DFT results

Si(111) with a monolayer of F (one on each outermost Si atom), etch step (*Si)2SiF2 + HCl(g) → (*Si)SiClF2 + *SiH (HCl breaking the Si-Si back bond; once the site has reacted with 1 F2), lateral cell size: 1.15 nm²
functional: r2SCAN+rVV10
remark: an adsorbed atom starts beneath the surface; other bonds change too
change in zero-point energy from the separated reactants to the product: 0.08 eV